According to DFT-PBEsol, the (100) surface of CeNi2GaAs (I4mm) (8.1 Å film) (remark: doubtful) has a density of states within about 0.2 eV of the Fermi energy of 1.736 states/eV per atom.

According to rev-vdW-DF2, the Ti2VC3(001) surface (Immm) (d_slab = 18.0 Å) has a density of states within about 0.2 eV of the Fermi energy of 0.353 states/eV per atom.

At the DFT-PBE level, the ZrTiNbN3(010) surface (Imm2) (d_slab = 4.4 Å) shows a density of states within about 0.2 eV of the Fermi energy of 0.514 states/eV per atom.

According to DFT-PBEsol, the (11-20) surface of Hf4C3N (R-3m) (8.1 Å film) has a density of states within about 0.2 eV of the Fermi energy of 0.281 states/eV per atom.

At the optB88-vdW level, the (001) surface plane of germanium antimonide (GeSb) (Fm-3m) (d_slab = 5.7 Å) shows a density of states within about 0.2 eV of the Fermi energy of 0.370 states/eV per atom.

At the DFT (LDA) level, a (0001) film of Fe3Co2 (about 8 Å thick ({111} on the underlying cubic axes), with Pd for the outermost Co) shows a density of states within about 0.2 eV of the Fermi energy of 1.133 states/eV per atom, a spin polarisation near the Fermi level of -70.28 % and a maximum local spin moment of 2.757 μ_B.

According to DFT-PBE, the Heusler MnNi2Si(110) surface (d_slab = 4.0 Å) has a density of states within about 0.2 eV of the Fermi energy of 0.614 states/eV per atom, a spin polarisation near the Fermi level of -9.41 % and a maximum local spin moment of 3.859 μ_B.

According to DFT-PBE, Y2PtZn (P4/mmm) has a density of states within about 0.2 eV of the Fermi energy of 0.598 states/eV per atom and an average band velocity magnitude at E_F of 4.557 10⁵ m/s.

According to DFT-r2SCAN, a two-dimensional (2D) nanosheet of GaTaTe4 (P2/m) (1 ML) has a density of states within about 0.2 eV of the Fermi energy of 0.372 states/eV per atom.

According to DFT-PBE, ZrTiFe2H2 (Amm2) has a density of states within about 0.2 eV of the Fermi energy of 0.765 states/eV per atom, a spin polarisation near the Fermi level of -17.31 % and a maximum local spin moment of 0.326 μ_B.

At the DFT-PBEsol level, the (110) surface of LiLu2Pt (Fm-3m) (9.6 Å film) shows a density of states within about 0.2 eV of the Fermi energy of 0.860 states/eV per atom.

According to DFT-PBE, the δ′-dititanium nitride(001) surface (d_slab = 6.7 Å) has a density of states within about 0.2 eV of the Fermi energy of 0.716 states/eV per atom.

At the DFT-PBE level, Ni3Fe (Pmmn) shows a density of states within about 0.2 eV of the Fermi energy of 0.845 states/eV per atom, a spin polarisation near the Fermi level of -62.11 % and a maximum local spin moment of 2.810 μ_B. Experimentally, Ni3Fe (Pm-3m) has an ordered moment of 3 μB (for Fe, ordered alloy, approximate value, neutron scattering).

At the DFT (LDA) level, the (100) surface of WTaSi4 (Cmmm) (6.9 Å film) shows a density of states within about 0.2 eV of the Fermi energy of 0.719 states/eV per atom.

According to DFT (LDA), the PdNiSi2(110) surface (Pmm2) (d_slab = 9.1 Å) has a density of states within about 0.2 eV of the Fermi energy of 0.257 states/eV per atom.

According to DFT-PBE, the (10-10) surface of LiCu2Cd (P63/mmc) (7.3 Å film) has a density of states within about 0.2 eV of the Fermi energy of 0.383 states/eV per atom.